Simulation summary

CdPbGe2P4 [I-4]; GGA-PBEsol (remark: doubtful: the cell and its end members may not have kept one structure); ΔE_mix vs. I-42d CdGeP2 and I-42d PbGeP2: 77.61 meV/atom